First-principles data

| crystal | symmetry | case | functional | remark | E<sub>form</sub> [eV] |
|---|---|---|---|---|---|
| Sn2Se3 | Cc | neutral H interstitial, 30-atom cell, Se-rich | r2SCAN meta-GGA | - | 0.88 |
| Ti3AuH3 | Pm-3n | neutral Au vacancy, 28-atom cell, from the pure elements | vdW-DF | doubtful: it includes the strain energy of another functional's geometry | 3.16 |
| YCrO<sub>4</sub>F | C2/m | neutral Cr vacancy defect (v<sub>Cr</sub>), supercell size: 28 atoms, reference: pure elements | r2SCAN meta-GGA | - | 10.52 |
| Ti<sub>3</sub>NbRu<sub>3</sub>Co | Amm2 | neutral Co vacancy defect (v<sub>Co</sub>), supercell size: 32 atoms, reference: pure elements | PET-OMat-S (machine-learned potential) | - | 1.36 |
| Pt<sub>2</sub>AgS<sub>3</sub> | P-3m1 | neutral antisite Pt on the Ag sublattice (Pt<sub>Ag</sub>), supercell size: 36 atoms, reference: pure elements | rev-vdW-DF2 | doubtful: it includes the strain energy of another functional's geometry | 1.18 |
| LaIrCoSi<sub>2</sub> | I-4m2 | neutral antisite Si on the Co sublattice (Si<sub>Co</sub>), supercell size: 25 atoms, reference: pure elements | DFT (PBEsol) | - | 1.15 |
| kaliochalcite (KH<sub>3</sub>Cu<sub>2</sub>S<sub>2</sub>O<sub>10</sub>) | - | neutral native S interstitial (S<sub>i</sub>), supercell size: 36 atoms, reference: pure elements | MACE-MPA-0+D3(BJ) (machine-learned potential) | - | 2.62 |
| BaPt<sub>2</sub>P | I4<sub>1</sub>/amd | neutral antisite Pt on the P sublattice (Pt<sub>P</sub>), supercell size: 32 atoms, reference: pure elements | MACE-MPA-0 (machine-learned potential) | - | 2.09 |